According to r²SCAN+D4, corundum-type gallia has an E_form of -2.13 eV/atom. When Ga2O3 (C2/m) is measured, the formation enthalpy is -261 kcal/mol, or -2.26 eV/atom (298 K).
According to GGA-PBEsol, Cu4In [P-6m2] has an E_form of 0.24 eV/atom.
According to GGA-PBE, Ge3Sn [P3m1] has an E_form of 0.06 eV/atom.
At the MACE-MPA-0 (machine-learned potential) level, KScHf2O6 [No. 38] shows an E_form of -3.28 eV/atom.
According to GGA-PBE, FeCoPtNi [Pmmm] (remark: doubtful: it includes the strain energy of another functional's geometry) has an E_form of -0.12 eV/atom.
At the GGA-PBE level, MnGaSe2I [No. 10] (remark: not the ground state; doubtful: it includes the strain energy of another functional's geometry) shows an E_form of -0.24 eV/atom.
According to GGA-PBEsol, TaWGe [No. 156] has an E_form of 0.26 eV/atom.
According to PET-MAD-S 1.6 (machine-learned potential), TiNb [R-3m] has an E_form of 0.07 eV/atom.